Simulation summary

(111) face of silicon with Cl at a coverage of 0.9 nm⁻² substituting for H in an original termination of one H per outermost atom, recoil ejection of SiCl from the surface, 9.622 eV center-of-mass recoil of SiCl along the outward normal, with its Si atom 2.09 Å below the highest atom and 3 Si-Si bonds to the substrate, cell area 1.15 nm², T = 0 K, one trajectory by r2SCAN molecular dynamics -> maximum restoring force on SiCl 4.88 eV/Å, Δz(SiCl) at peak force 1.18 Å, outgoing polar angle θ_out of SiCl at the point of escape 1 deg, surface-parallel component of the SiCl translational energy at escape 0.00 eV, KE_rot + KE_vib of SiCl as it clears the surface 0.36 eV, E_kin of the slab at the instant the ejected SiCl clears the surface 1.40 eV